Relaxed structures from a DFT study of interstitial H near the interface of pseudomorphic Si on Si0.75Ge0.25(001)

They can include metastable forms and reference structures, such as a clean host or a free molecule. Learned potentials proposed many of the starting structures, and made any amorphous part.

A periodic cell (Ge30HSi210, charge -1), relaxed in r2SCAN:
241
Lattice="12.287 0 0 0 12.287 0 0 0 32.6992" pbc="T T T"
Si 7.986 0.608 0.689
Si 11.666 1.877 0.697
Si 3.063 3.065 0.713
Si 6.739 4.331 0.692
Ge 10.438 5.531 0.717
Si 1.845 6.752 0.711
Si 5.52 8.005 0.71
Ge 9.204 9.224 0.715
Ge 0.632 10.409 0.693
Si 4.306 11.677 0.716
Si 6.161 6.169 2.049
Ge 0.011 0.029 2.079
Si 3.692 1.23 2.073
Ge 7.375 2.469 2.075
Si 11.067 3.671 2.099
Si 2.427 4.899 2.054
Si 9.839 7.381 2.112
Si 1.24 8.562 2.101
Si 4.901 9.833 2.082
Si 8.55 11.083 2.08
Si 1.881 0.616 3.448
Si 5.519 1.814 3.444
Si 0.608 4.316 3.441
Ge 4.288 5.548 3.421
Si 7.984 6.773 3.42
Si 3.068 9.221 3.449
Si 6.733 10.45 3.445
Si 9.246 3.059 3.459
Si 11.687 7.968 3.458
Ge 10.403 11.675 3.478
Si 6.145 0.002 4.811
Ge 1.223 2.456 4.839
Ge 4.916 3.659 4.847
Ge 8.612 4.922 4.826
Si 0.005 6.133 4.829
Si 3.646 7.385 4.812
Si 7.364 8.594 4.763
Si 11.075 9.799 4.801
Si 2.49 11.074 4.795
Si 9.812 1.254 4.864
Si 7.964 0.642 6.183
Si 11.645 1.838 6.23
Si 3.061 3.072 6.244
Si 6.771 4.288 6.224
Si 10.481 5.512 6.214
Si 1.842 6.74 6.187
Ge 5.532 7.951 6.165
Ge 9.222 9.161 6.165
Ge 0.628 10.458 6.184
Si 4.303 11.718 6.162
Si 1.223 8.572 7.535
Si 0.002 0.022 7.593
Si 3.692 1.231 7.57
Si 7.375 2.457 7.571
Si 11.065 3.678 7.588
Si 2.455 4.916 7.575
Si 6.14 6.103 7.577
Si 9.816 7.311 7.571
Ge 4.928 9.869 7.55
Ge 8.619 11.072 7.566
Si 1.854 0.627 8.93
Si 5.532 1.863 8.919
Si 9.218 3.049 8.934
Si 0.624 4.297 8.942
Si 4.306 5.487 8.93
Si 7.982 6.702 8.916
Ge 11.667 7.979 8.944
Ge 3.037 9.221 8.941
Si 6.774 10.441 8.939
Si 10.476 11.674 8.962
Ge 6.175 0.014 10.3
Si 9.826 1.212 10.296
Si 1.269 2.465 10.289
Si 4.918 3.668 10.31
Si 8.574 4.877 10.28
Si 0.031 6.122 10.316
Ge 3.697 7.327 10.337
Ge 7.387 8.573 10.305
Si 11.059 9.843 10.341
Si 2.405 11.079 10.305
Si 8.027 0.614 11.699
Ge 11.703 1.8 11.664
Si 3.081 3.069 11.678
Si 6.762 4.28 11.666
Ge 10.423 5.546 11.656
Si 1.832 6.724 11.713
Si 5.556 7.935 11.712
Si 9.227 9.232 11.698
Si 0.619 10.427 11.69
Ge 4.266 11.676 11.684
Si 7.392 2.452 13.027
Si 9.795 7.392 13.049
Si 1.258 8.592 13.035
Si 3.65 1.24 13.062
Ge 11.063 3.676 13.083
Si 2.479 4.895 13.056
Si 6.169 6.103 13.055
Ge 4.932 9.791 13.093
Si 8.614 11.058 13.062
Si 0.016 12.235 13.074
Si 1.85 0.566 14.42
Ge 5.535 1.832 14.427
Si 9.178 3.071 14.42
Si 0.66 4.28 14.415
Si 4.326 5.507 14.408
Si 7.987 6.751 14.424
Ge 11.669 8.003 14.406
Si 10.454 11.648 14.418
Si 3.056 9.177 14.451
Si 6.801 10.44 14.453
Ge 9.812 1.215 15.802
Ge 1.244 2.428 15.812
Si 4.925 3.701 15.809
Si 8.588 4.899 15.77
Ge 0.026 6.109 15.81
Si 3.723 7.337 15.769
Si 7.391 8.589 15.797
Si 11.054 9.846 15.813
Si 2.46 11.03 15.794
Si 6.147 12.251 15.816
Si 10.419 5.473 17.14
Si 1.915 6.729 17.15
Si 5.545 7.981 17.145
Si 7.958 0.593 17.19
Si 11.665 1.829 17.2
Si 3.114 3.068 17.179
Si 6.764 4.306 17.157
Si 9.225 9.211 17.164
Si 0.614 10.442 17.158
Si 4.295 11.651 17.156
Si 3.7 1.211 18.517
Si 7.366 2.461 18.519
Si 11.052 3.672 18.531
Si 2.476 4.899 18.529
Si 6.155 6.147 18.514
Si 9.805 7.314 18.455
Si 1.301 8.577 18.45
Si 4.915 9.816 18.513
Si 8.594 11.041 18.531
Si 0.006 12.271 18.531
Si 11.803 7.641 19.606
Si 1.857 0.595 19.87
Si 5.53 1.844 19.878
Si 9.197 3.1 19.878
Si 0.631 4.254 19.869
Si 4.317 5.526 19.875
Si 7.988 6.776 19.878
Si 3.078 9.207 19.878
Si 6.747 10.447 19.878
Si 10.411 11.756 19.871
H 11.365 8.909 20.545
Si 6.138 0.007 21.233
Si 9.81 1.277 21.238
Si 1.24 2.428 21.228
Si 4.917 3.686 21.228
Si 8.588 4.94 21.229
Si 0.031 6.061 21.234
Si 3.691 7.368 21.227
Si 7.365 8.614 21.228
Si 2.46 11.05 21.223
Si 10.933 10.171 21.489
Si 7.978 0.626 22.589
Si 11.67 1.859 22.583
Si 3.071 3.078 22.579
Si 6.753 4.313 22.583
Si 10.438 5.545 22.576
Si 1.844 6.771 22.577
Si 5.526 7.997 22.584
Si 0.642 10.506 22.642
Si 4.292 11.683 22.583
Si 9.146 9.248 22.652
Si 3.682 1.24 23.936
Si 7.364 2.469 23.936
Si 11.058 3.703 23.93
Si 2.452 4.925 23.929
Si 6.14 6.154 23.933
Si 9.828 7.382 23.935
Si 1.218 8.607 23.93
Si 4.904 9.842 23.936
Si 0.001 0.045 23.968
Si 8.567 11.092 23.977
Si 1.846 0.651 25.312
Si 5.521 1.857 25.289
Si 9.213 3.082 25.282
Si 0.611 4.32 25.285
Si 4.294 5.543 25.283
Si 7.982 6.769 25.286
Si 11.665 8.002 25.288
Si 3.061 9.231 25.282
Si 6.725 10.468 25.315
Si 10.437 11.692 25.297
Si 9.824 1.245 26.649
Si 4.907 3.7 26.636
Si 8.594 4.923 26.637
Si 12.281 6.159 26.639
Si 3.677 7.387 26.632
Si 7.365 8.612 26.638
Si 11.051 9.846 26.644
Si 2.45 11.076 26.639
Si 6.117 0.022 26.657
Si 1.228 2.491 26.655
Si 7.974 0.628 27.993
Si 11.669 1.863 27.997
Si 3.071 3.096 27.999
Si 6.75 4.309 27.987
Si 10.437 5.537 27.988
Si 1.839 6.774 27.988
Si 5.522 7.994 27.982
Si 9.208 9.228 27.989
Si 0.61 10.459 27.99
Si 4.281 11.69 28.003
Si -0.001 0.014 29.34
Si 7.359 2.467 29.345
Si 2.456 4.937 29.346
Si 6.13 6.151 29.338
Si 9.818 7.379 29.334
Si 1.228 8.616 29.34
Si 4.911 9.837 29.335
Si 8.594 11.072 29.341
Si 3.674 1.248 29.352
Si 11.053 3.701 29.35
Si 1.837 0.627 30.701
Si 5.519 1.853 30.706
Si 9.204 3.078 30.695
Si 0.618 4.315 30.695
Si 4.294 5.543 30.705
Si 7.972 6.767 30.684
Si 11.667 7.99 30.678
Si 3.078 9.219 30.692
Si 6.749 10.453 30.69
Si 10.443 11.689 30.686
Si 6.138 0.003 32.049
Si 1.224 2.47 32.05
Si 8.57 4.919 32.031
Si 0.016 6.163 32.038
Si 7.34 8.601 32.033
Si 11.051 9.833 32.012
Si 2.492 11.07 32.032
Si 9.828 1.237 32.05
Si 4.898 3.695 32.056
Si 3.682 7.382 32.06

A periodic cell (Ge30HSi210, charge -1), relaxed in r2SCAN:
241
Lattice="12.287 0 0 0 12.287 0 0 0 32.6992" pbc="T T T"
Si 7.992 0.607 0.688
Si 11.675 1.874 0.693
Si 3.07 3.065 0.71
Si 6.746 4.331 0.691
Ge 10.444 5.53 0.714
Si 1.851 6.75 0.707
Si 5.524 8.002 0.706
Ge 9.209 9.222 0.713
Ge 0.638 10.409 0.69
Si 4.312 11.676 0.714
Si 6.165 6.169 2.047
Ge 0.016 0.029 2.079
Si 3.696 1.23 2.071
Ge 7.38 2.469 2.074
Si 11.073 3.671 2.096
Si 2.432 4.9 2.052
Si 9.844 7.38 2.111
Si 1.245 8.563 2.098
Si 4.906 9.832 2.078
Si 8.555 11.083 2.079
Si 1.884 0.619 3.45
Si 5.523 1.817 3.443
Si 0.611 4.318 3.441
Ge 4.291 5.551 3.421
Si 7.987 6.776 3.42
Si 3.071 9.224 3.448
Si 6.736 10.452 3.444
Si 9.25 3.061 3.458
Si 11.691 7.972 3.458
Ge 10.406 11.679 3.479
Si 6.146 0.006 4.813
Ge 1.223 2.46 4.842
Ge 4.916 3.663 4.849
Ge 8.613 4.926 4.826
Si 0.007 6.137 4.829
Si 3.648 7.39 4.815
Si 7.366 8.599 4.765
Si 11.077 9.803 4.802
Si 2.491 11.079 4.798
Si 9.812 1.258 4.866
Si 7.963 0.65 6.187
Si 11.643 1.846 6.234
Si 3.06 3.08 6.248
Si 6.77 4.295 6.226
Si 10.48 5.519 6.215
Si 1.841 6.748 6.189
Ge 5.533 7.961 6.17
Ge 9.222 9.168 6.168
Ge 0.627 10.465 6.187
Si 4.302 11.725 6.166
Si 1.221 8.58 7.539
Si 0 0.031 7.596
Si 3.69 1.239 7.575
Si 7.372 2.465 7.576
Si 11.061 3.688 7.593
Si 2.453 4.925 7.579
Si 6.139 6.111 7.58
Si 9.814 7.319 7.574
Ge 4.928 9.878 7.556
Ge 8.618 11.081 7.57
Si 1.85 0.638 8.936
Si 5.527 1.874 8.926
Si 9.211 3.062 8.943
Si 0.62 4.308 8.948
Si 4.303 5.499 8.934
Si 7.979 6.713 8.921
Ge 11.664 7.99 8.949
Ge 3.035 9.23 8.947
Si 6.773 10.454 8.947
Si 10.473 11.685 8.968
Ge 6.172 0.029 10.313
Si 9.823 1.226 10.303
Si 1.263 2.478 10.297
Si 4.912 3.682 10.318
Si 8.566 4.892 10.293
Si 0.025 6.134 10.323
Ge 3.692 7.338 10.346
Ge 7.381 8.584 10.312
Si 11.054 9.854 10.347
Si 2.399 11.09 10.31
Si 8.025 0.635 11.711
Ge 11.696 1.816 11.673
Si 3.073 3.087 11.685
Si 6.75 4.298 11.681
Ge 10.416 5.561 11.666
Si 1.825 6.737 11.722
Si 5.548 7.949 11.722
Si 9.221 9.244 11.704
Si 0.612 10.439 11.696
Ge 4.258 11.689 11.688
Si 7.392 2.477 13.043
Si 1.247 8.605 13.045
Si 3.646 1.257 13.063
Ge 11.058 3.693 13.098
Si 2.468 4.912 13.07
Si 6.15 6.12 13.077
Si 9.787 7.407 13.062
Ge 4.919 9.805 13.098
Si 8.605 11.072 13.067
Si 0.009 12.248 13.079
Si 1.845 0.585 14.421
Ge 5.53 1.848 14.43
Si 9.177 3.102 14.448
Si 0.651 4.297 14.435
Si 4.302 5.53 14.438
Si 7.977 6.765 14.438
Ge 11.658 8.02 14.423
Si 10.445 11.659 14.421
Si 3.045 9.192 14.463
Si 6.787 10.456 14.455
Ge 9.807 1.227 15.802
Ge 1.246 2.441 15.818
Si 4.92 3.71 15.815
Si 8.593 4.936 15.812
Ge 0.019 6.13 15.829
Si 3.681 7.361 15.81
Si 7.37 8.606 15.8
Si 11.048 9.867 15.823
Si 2.452 11.052 15.795
Si 6.139 12.266 15.821
Si 7.951 0.605 17.192
Si 11.66 1.842 17.194
Si 3.112 3.086 17.187
Si 6.756 4.317 17.169
Si 10.422 5.522 17.191
Si 1.872 6.762 17.206
Si 5.527 7.988 17.159
Si 9.205 9.22 17.157
Si 0.62 10.455 17.162
Si 4.29 11.659 17.161
Si -0.001 -0.001 18.527
Si 3.693 1.222 18.518
Si 7.36 2.466 18.526
Si 11.034 3.67 18.535
Si 2.455 4.91 18.546
Si 6.135 6.148 18.532
Si 9.804 7.386 18.519
Si 1.223 8.608 18.527
Si 4.906 9.824 18.525
Si 8.592 11.054 18.53
Si 11.634 8.045 19.845
Si 1.85 0.604 19.875
Si 5.525 1.842 19.881
Si 9.194 3.084 19.888
Si 0.612 4.236 19.855
Si 4.295 5.529 19.889
Si 7.979 6.759 19.882
Si 3.067 9.206 19.883
Si 6.752 10.438 19.879
Si 10.437 11.687 19.878
H 1.563 6.668 20.055
Si 0.266 6.237 21.031
Si 6.147 0 21.229
Si 9.825 1.241 21.228
Si 1.225 2.432 21.23
Si 4.922 3.689 21.232
Si 8.634 4.938 21.248
Si 3.686 7.372 21.242
Si 7.383 8.605 21.236
Si 11.044 9.852 21.23
Si 2.468 11.053 21.226
Si 10.562 5.572 22.483
Si 7.99 0.614 22.582
Si 11.668 1.848 22.587
Si 3.069 3.08 22.576
Si 6.775 4.308 22.571
Si 1.885 6.776 22.641
Si 5.54 7.99 22.575
Si 9.223 9.215 22.589
Si 0.618 10.444 22.576
Si 4.304 11.676 22.582
Si 0 0.001 23.929
Si 3.689 1.237 23.928
Si 7.381 2.465 23.928
Si 11.057 3.725 23.896
Si 6.157 6.147 23.928
Si 9.851 7.344 23.898
Si 4.924 9.832 23.93
Si 8.605 11.058 23.936
Si 2.465 4.914 23.955
Si 1.231 8.613 23.955
Si 1.845 0.622 25.279
Si 5.536 1.848 25.278
Si 9.235 3.08 25.266
Si 0.607 4.3 25.277
Si 4.317 5.528 25.284
Si 8.009 6.761 25.267
Si 11.664 7.989 25.279
Si 3.08 9.231 25.287
Si 6.761 10.448 25.286
Si 10.448 11.675 25.286
Si 6.147 0.006 26.634
Si 9.835 1.239 26.631
Si 1.229 2.464 26.633
Si 4.928 3.688 26.636
Si 8.608 4.915 26.625
Si 0.003 6.147 26.629
Si 3.692 7.377 26.626
Si 7.381 8.598 26.626
Si 11.059 9.83 26.635
Si 2.466 11.072 26.636
Si 7.99 0.62 27.983
Si 11.678 1.848 27.988
Si 3.078 3.078 27.981
Si 6.769 4.3 27.984
Si 10.447 5.528 27.981
Si 1.849 6.764 27.977
Si 5.536 7.988 27.976
Si 9.216 9.22 27.986
Si 0.62 10.449 27.98
Si 4.305 11.684 27.99
Si 0.008 0.003 29.334
Si 3.691 1.24 29.342
Si 7.375 2.459 29.34
Si 11.063 3.691 29.343
Si 2.464 4.923 29.331
Si 6.142 6.144 29.331
Si 9.828 7.371 29.33
Si 1.237 8.607 29.332
Si 4.922 9.83 29.327
Si 8.602 11.065 29.337
Si 1.849 0.619 30.69
Si 5.531 1.851 30.699
Si 9.216 3.071 30.691
Si 0.626 4.308 30.687
Si 4.301 5.535 30.692
Si 7.981 6.762 30.68
Si 11.675 7.985 30.673
Si 3.086 9.214 30.684
Si 6.756 10.449 30.685
Si 10.45 11.682 30.683
Si 6.146 0.001 32.047
Si 9.837 1.232 32.048
Si 1.235 2.464 32.043
Si 8.578 4.915 32.027
Si 0.023 6.157 32.032
Si 7.346 8.598 32.03
Si 11.058 9.828 32.009
Si 2.499 11.066 32.028
Si 4.907 3.693 32.052
Si 3.688 7.376 32.053

A periodic cell (Ge30HSi210, charge +1), relaxed in r2SCAN:
241
Lattice="12.287 0 0 0 12.287 0 0 0 32.6992" pbc="T T T"
Si 7.989 0.602 0.696
Si 11.673 1.869 0.701
Si 3.067 3.059 0.718
Si 6.743 4.324 0.698
Ge 10.44 5.525 0.722
Si 1.847 6.745 0.716
Si 5.521 7.997 0.714
Ge 9.207 9.218 0.722
Ge 0.635 10.404 0.699
Si 4.31 11.671 0.722
Ge 0.014 0.025 2.085
Si 3.694 1.226 2.077
Ge 7.378 2.464 2.079
Si 11.071 3.666 2.101
Si 2.43 4.895 2.058
Si 6.162 6.163 2.053
Si 9.841 7.375 2.116
Si 1.243 8.558 2.105
Si 4.904 9.828 2.084
Si 8.553 11.079 2.085
Si 5.52 1.814 3.447
Si 0.609 4.315 3.445
Ge 4.288 5.548 3.425
Si 7.985 6.773 3.424
Si 6.734 10.449 3.448
Si 1.881 0.616 3.453
Si 9.248 3.058 3.461
Si 11.688 7.969 3.461
Si 3.069 9.221 3.452
Ge 10.404 11.676 3.482
Si 6.145 0.004 4.815
Ge 1.221 2.458 4.843
Ge 8.612 4.924 4.827
Si 0.005 6.135 4.831
Si 3.646 7.388 4.816
Si 7.364 8.597 4.766
Si 11.075 9.801 4.804
Si 2.489 11.077 4.8
Si 9.811 1.256 4.867
Ge 4.915 3.661 4.85
Si 7.961 0.649 6.186
Si 11.641 1.846 6.232
Si 3.058 3.08 6.246
Si 6.769 4.294 6.225
Si 10.478 5.519 6.214
Si 1.839 6.747 6.188
Ge 5.531 7.96 6.169
Ge 9.22 9.168 6.167
Ge 0.625 10.465 6.187
Si 4.301 11.725 6.165
Si 1.22 8.581 7.536
Si 12.285 0.031 7.593
Si 3.689 1.24 7.571
Si 7.37 2.465 7.572
Si 11.059 3.688 7.59
Si 2.452 4.925 7.575
Si 6.138 6.112 7.577
Si 9.813 7.319 7.571
Ge 4.927 9.879 7.552
Ge 8.617 11.081 7.566
Si 1.848 0.64 8.929
Si 5.526 1.876 8.921
Si 9.209 3.064 8.937
Si 0.618 4.31 8.941
Si 4.301 5.5 8.928
Si 7.978 6.715 8.916
Ge 11.662 7.993 8.943
Ge 3.034 9.233 8.94
Si 6.771 10.455 8.942
Si 10.47 11.687 8.964
Ge 6.171 0.032 10.305
Si 9.82 1.229 10.296
Si 1.263 2.481 10.288
Si 4.912 3.685 10.31
Si 8.564 4.894 10.286
Si 0.025 6.137 10.314
Ge 3.692 7.341 10.335
Ge 7.381 8.587 10.306
Si 11.053 9.857 10.339
Si 2.398 11.093 10.301
Si 8.021 0.641 11.704
Ge 11.695 1.821 11.66
Si 3.072 3.092 11.674
Si 6.748 4.301 11.673
Ge 10.415 5.565 11.653
Si 1.825 6.742 11.709
Si 5.548 7.952 11.711
Si 9.22 9.251 11.696
Si 0.611 10.446 11.686
Ge 4.257 11.694 11.677
Si 3.647 1.264 13.049
Si 7.387 2.482 13.036
Si 9.784 7.41 13.046
Si 1.25 8.611 13.03
Ge 11.055 3.699 13.082
Si 2.469 4.918 13.056
Si 6.149 6.124 13.066
Ge 4.918 9.809 13.082
Si 8.604 11.08 13.057
Si 0.009 12.258 13.066
Si 1.845 0.597 14.405
Ge 5.524 1.855 14.423
Si 9.177 3.107 14.434
Si 0.651 4.302 14.414
Si 4.301 5.533 14.425
Si 7.977 6.769 14.424
Ge 11.658 8.028 14.4
Si 3.046 9.197 14.447
Si 6.783 10.466 14.438
Si 10.445 11.676 14.407
Ge 9.806 1.24 15.797
Ge 1.241 2.451 15.803
Si 4.916 3.721 15.81
Si 8.588 4.938 15.797
Ge 0.015 6.137 15.803
Si 3.691 7.367 15.795
Si 7.359 8.613 15.774
Si 11.043 9.873 15.797
Si 2.465 11.065 15.77
Si 6.137 12.273 15.808
Si 5.53 7.996 17.148
Si 9.187 9.251 17.124
Si 0.612 10.498 17.119
Si 7.947 0.613 17.178
Si 11.663 1.859 17.186
Si 3.103 3.085 17.178
Si 6.757 4.319 17.159
Si 10.429 5.52 17.163
Si 1.872 6.759 17.177
Si 4.291 11.669 17.151
Si -0.001 0.017 18.523
Si 3.697 1.228 18.516
Si 7.358 2.469 18.516
Si 11.036 3.691 18.534
Si 2.479 4.92 18.535
Si 6.144 6.156 18.513
Si 9.763 7.384 18.457
Si 1.279 8.659 18.455
Si 4.911 9.831 18.51
Si 8.579 11.065 18.52
Si 11.57 8.302 19.634
Si 1.857 0.596 19.867
Si 5.53 1.842 19.878
Si 9.197 3.074 19.878
Si 0.643 4.22 19.855
Si 4.318 5.525 19.884
Si 7.975 6.773 19.883
Si 3.079 9.221 19.883
Si 6.746 10.446 19.875
Si 10.422 11.718 19.859
H 11.999 7.066 20.541
Si 6.144 0.001 21.231
Si 9.816 1.246 21.239
Si 1.246 2.41 21.246
Si 4.921 3.68 21.235
Si 8.589 4.915 21.221
Si 3.695 7.366 21.223
Si 7.358 8.609 21.232
Si 2.469 11.057 21.233
Si 11.029 9.909 21.25
Si 0.105 5.831 21.465
Si 7.984 0.607 22.589
Si 11.672 1.827 22.588
Si 3.084 3.06 22.59
Si 6.759 4.296 22.591
Si 10.396 5.486 22.643
Si 1.907 6.748 22.647
Si 5.526 7.985 22.591
Si 9.202 9.21 22.585
Si 0.627 10.442 22.582
Si 4.307 11.671 22.588
Si 3.691 1.22 23.945
Si 7.373 2.45 23.941
Si 6.145 6.14 23.94
Si 9.834 7.377 23.949
Si 1.221 8.601 23.95
Si 4.916 9.828 23.94
Si 8.601 11.055 23.945
Si 0 12.276 23.946
Si 11.058 3.646 23.974
Si 2.483 4.881 23.977
Si 1.845 0.61 25.293
Si 5.532 1.836 25.295
Si 9.205 3.05 25.311
Si 0.617 4.291 25.309
Si 4.321 5.52 25.311
Si 7.987 6.753 25.293
Si 11.673 7.981 25.305
Si 3.074 9.215 25.292
Si 6.758 10.437 25.294
Si 10.444 11.664 25.298
Si 8.601 4.907 26.648
Si 3.686 7.37 26.643
Si 7.375 8.596 26.645
Si 2.458 11.056 26.645
Si 6.144 12.28 26.646
Si 9.83 1.214 26.659
Si 1.232 2.447 26.654
Si 4.924 3.673 26.653
Si 0.001 6.137 26.654
Si 11.059 9.826 26.652
Si 7.982 0.604 28.003
Si 11.675 1.838 28.005
Si 3.077 3.067 28
Si 6.76 4.292 28.004
Si 10.441 5.52 27.999
Si 1.847 6.756 27.997
Si 5.531 7.98 27.991
Si 9.215 9.211 28
Si 0.618 10.441 27.997
Si 4.3 11.669 27.997
Si 2.461 4.913 29.347
Si 6.137 6.137 29.346
Si 9.825 7.364 29.345
Si 1.234 8.6 29.348
Si 4.919 9.822 29.34
Si 0.006 12.282 29.35
Si 3.689 1.226 29.352
Si 7.371 2.448 29.354
Si 11.059 3.682 29.357
Si 8.601 11.053 29.354
Si 1.847 0.611 30.703
Si 5.527 1.84 30.71
Si 9.211 3.063 30.703
Si 0.622 4.301 30.699
Si 4.297 5.528 30.706
Si 7.976 6.755 30.692
Si 11.672 7.978 30.686
Si 3.083 9.207 30.696
Si 6.753 10.44 30.698
Si 10.449 11.675 30.696
Si 8.575 4.908 32.036
Si 0.02 6.151 32.043
Si 7.344 8.591 32.041
Si 11.056 9.822 32.02
Si 2.497 11.058 32.039
Si 9.835 1.225 32.058
Si 1.232 2.457 32.052
Si 4.903 3.685 32.061
Si 3.685 7.369 32.064
Si 6.144 12.28 32.057
